- amorphous InGaZnO4 of low density (5.53 g/cm³), O atom (neighbours Ga at 1.92 Å (which has 4 O), Zn at 1.97 Å (4 O), Zn at 2.04 Å (3 O), In at 2.17 Å (5 O); 3.02 Å from the defect) at an O vacancy with one H 2.6 Å away (charge 0; as H on metal; the missing O was bonded to 1 Ga and 3 Zn; the metals nearest to the vacant site are Ga at 2.0 Å, Zn at 2.3 Å, Zn at 2.6 Å, Zn at 2.8 Å and Zn at 3.3 Å): LAK on r²SCAN geometries (remark: not checked against measurements; a learned potential made the glass; the structure isn't a minimum in HSE06; it may ionize in a larger cell; this form is never the stable one in HSE06) ¹⁷O isotropic hyperfine coupling constant -91.0 MHz, principal ¹⁷O HFCC (smallest in magnitude) -83.0 MHz, oxygen-17 principal hyperfine parameter A of intermediate magnitude -84.0 MHz, ¹⁷O hyperfine tensor eigenvalue of greatest magnitude -106 MHz
- amorphous mixed oxide of indium, gallium and zinc in the atomic proportions 2:1:1, O atom (neighbours Zn at 1.97 Å (which has 4 O), In at 2.09 Å (5 O), In at 2.16 Å (4 O), In at 2.39 Å (6 O); 3.8 Å from the defect) at an O vacancy (charge +1; the missing O was bonded to 2 In, 1 Ga and 1 Zn; nearest metals Ga at 2.2 Å, Zn at 2.2 Å, In at 2.4 Å, In at 2.7 Å and In at 3.2 Å): r2SCAN (remark: not checked against measurements; a learned potential made the glass; this form is never the stable one in HSE06) ¹⁷O isotropic hyperfine coupling constant -103 MHz, principal ¹⁷O HFCC (smallest in magnitude) -81.0 MHz, oxygen-17 principal hyperfine parameter A of intermediate magnitude -82.0 MHz, ¹⁷O hyperfine tensor eigenvalue of greatest magnitude -145 MHz
- amorphous gallium zinc oxide with an atomic Ga:Zn ratio of 2:1, O atom (neighbours Ga at 1.93 Å (which has 4 O), Ga at 1.97 Å (5 O), Ga at 1.99 Å (3 O), Zn at 2.07 Å (4 O); 3.2 Å from the defect) at an O vacancy holding one H (charge 0; as H on metal; the missing O was bonded to 3 Ga; nearest metals Ga at 1.7 Å, Ga at 2.0 Å, Ga at 2.0 Å, Zn at 3.5 Å and Ga at 3.5 Å): LAK on r²SCAN geometries (remark: not checked against measurements; a learned potential made the glass; this form is never the stable one in HSE06) ¹⁷O isotropic hyperfine coupling constant -58.1 MHz, principal ¹⁷O HFCC (smallest in magnitude) -51.2 MHz, oxygen-17 principal hyperfine parameter A of intermediate magnitude -51.3 MHz, ¹⁷O hyperfine tensor eigenvalue of greatest magnitude -71.9 MHz
- amorphous In-Ga oxide (In:Ga = 1:2), O atom (neighbours Ga at 1.91 Å (which has 4 O), Ga at 1.96 Å (5 O), In at 2.15 Å (4 O); 5.92 Å from the defect) at an O vacancy holding one H (charge 0; as H on metal; the missing O was bonded to 3 Ga; nearest metals Ga at 1.6 Å, Ga at 2.2 Å, Ga at 2.6 Å, Ga at 2.8 Å and Ga at 3.1 Å): LAK on r²SCAN geometries (remark: not checked against measurements; a learned potential made the glass; this form is never the stable one in HSE06) ¹⁷O isotropic hyperfine coupling constant -53.7 MHz, principal ¹⁷O HFCC (smallest in magnitude) -40.4 MHz, oxygen-17 principal hyperfine parameter A of intermediate magnitude -40.9 MHz, ¹⁷O hyperfine tensor eigenvalue of greatest magnitude -79.9 MHz